DFT results

silver nitrate(001) surface (space group P2_12_12, no. 18) (5.1 Å film) was studied in r2SCAN meta-GGA, where its ionization energy equals 7.10 eV.
The (11-20) surface of Pb3Sn2Se5 (space group R-3m) (8.5 Å film) was studied in r2SCAN meta-GGA, where its ionization energy equals 4.57 eV.
The (010) surface of Ge2SeTe (space group Cm) (6.1 Å film) was studied in LAK, where its ionization energy equals 5.05 eV.
A sheet of RuSe2 (space group C2/m) (2 layers) was studied in r2SCAN+D3(BJ), where its ionization energy equals 5.06 eV.
Ca4PBr5(010) surface (space group C2/m, no. 12) (4.2 Å film) was studied in r2SCAN meta-GGA, where its ionization energy equals 4.84 eV.
The (010) surface of RbCl2F (space group Cm) (4.6 Å film) was studied in GAM, where its ionization energy equals 6.60 eV.
Cs2AuMnBr6(100) surface (space group I4/mmm, no. 139) (7.7 Å film) was studied in HSE06 hybrid DFT, where its ionization energy equals 7.15 eV.
Within r2SCAN+D3(BJ)-ATM, potassium hexafluorophosphate(11-20) surface (space group R-3, no. 148) (14.6 Å film) is found to have an ionization energy of 9.70 eV.
Within DFT (PBEsol), BaGd2PdO5(101) surface (space group P4/mbm, no. 127) (8.7 Å film) is found to have an ionization energy of 4.08 eV.
Within HSE06 hybrid DFT, ordered In0.2Al0.8Sb(100) surface (space group I-4, no. 82) (19.7 Å film) is found to have an ionization energy of 5.02 eV.
Within DFT (PBEsol), BeZnS2(010) surface (space group Cm, no. 8) (5.4 Å film) is found to have an ionization energy of 6.27 eV.
CuNiO2(100) surface (space group C2/m, no. 12) (7.2 Å film) was studied in r2SCAN meta-GGA (remark: doubtful), where its ionization energy equals 5.06 eV.
A two-dimensional (2D) nanosheet of GeSbTe3 (space group R-3, no. 148) (1 layer) was studied in HSE06+D3, where its ionization energy equals 5.22 eV.
Within DFT-LDA, the (11-20) surface of CsBiSTe (space group R3m) (13.0 Å film) is found to have an ionization energy of 4.27 eV.
Within DFT (PBEsol), the (010) surface of Cd2HgTe3 (space group Cc) (6.9 Å film) is found to have an ionization energy of 5.17 eV.
V_S^0 (site 4 of 4) in a sheet of Hf3PtS8 (36-atom cell) was studied in HSE06 hybrid DFT (remark: doubtful), where its ionization energy equals 6.81 eV.